HSE06 predicts that BeSe3Te2Zn4 (Imm2) (remark: doubtful: it includes the strain energy of another functional's geometry) has a ΔE_f of -0.7 eV/atom.

r2SCAN+rVV10 gives S2Se2TeZn5 (Imm2) an electron effective mass m* of 0.15 mₑ.

r²SCAN gives CGa2Mo2 (P63/mmc) an average volume per atom of 14 Å3/atom.

vdW-DF3-opt2 gives Cd2F6Sr (P-31m) an elastic constant C13 of 51.68 GPa, an elastic constant C33 of 50.94 GPa, an elastic constant C44 of 30.10 GPa, a Poisson's ratio ν_H in the Hill approximation of 0.356, an isotropic aggregate V_P of 4.170 km/s and a transverse acoustic velocity v_T in polycrystalline form of 1.974 km/s.

PBEsol gives MgMo2Si2 (P4/mbm) (remark: without LO-TO splitting) a highest phonon wavenumber at q = 0 (without LO–TO splitting) of 519 cm-1.

PBEsol predicts that HfCo2B2 (I4/mmm) has an average volume per atom of 10 Å3/atom.

PET-OMat-S (machine-learned potential) predicts that Mg2RuSc2 (I4/mmm) has an isotropic shear modulus μ (Hill approximation) of 34.41 GPa, a Young's modulus (Voigt–Reuss–Hill average) of 86.26 GPa, an elastic constant C11 of 145.0 GPa, an elastic constant C12 of 22.81 GPa, an elastic constant C13 of 43.06 GPa and an elastic constant C33 of 57.57 GPa.

PET-MAD-S 1.6 (machine-learned potential) predicts that Ag2MgSi2Sr (C2/m) has an average volume per atom of 21 Å3/atom.

GFN1-xTB (tight binding) predicts that CGe5Si2 (Pmm2) has a computed energy gap of 0.0 eV.

PET-OMat-S (machine-learned potential) gives LiTe2V (P63/mmc) an elastic constant C44 of 27.98 GPa, a Poisson's ratio ν_H in the Hill approximation of 0.239, an isotropic aggregate V_P of 3.540 km/s, a transverse acoustic velocity v_T in polycrystalline form of 2.073 km/s and a θ_D from the mean sound velocity of 245.5 K.

SevenNet-l3i5 (machine-learned potential) gives Cd3Te7Zn4 (R3m) a lowest zone-centre optic mode frequency (negative when imaginary) of 18.00 cm-1.

vdW-DF2 predicts that CdSnTe4Zn2 (I-4) (uniaxial strain ∥ [001]: +1.5%) has an average volume per atom of 38 Å3/atom.